First-principles data

- oxidation of SiH2(OH)-Si(SiH3)(GeH3)2 (a cluster analogue of SiGe) at its Si-Si linkage by H2O2 in aqueous media, 3 additional explicit water molecules, 1 M etchant, stepwise oxidation, alternative to the lowest pathway found: ωB97M-V/SMD//B3LYP-D4 (remark: this method missed its lab check) effective activation Gibbs energy at 25 °C (maximum rise above the lowest preceding minimum, reactants included) 89.5 kJ mol⁻¹